RbCdInIBr5 (P1) was studied in DFT (r2SCAN) (remark: doubtful: the cell and its end members may not have kept one structure), where its mixing energy relative to RbCdInBr6 and RbCdInI6 in the P312 structure equals -1.565 meV/atom.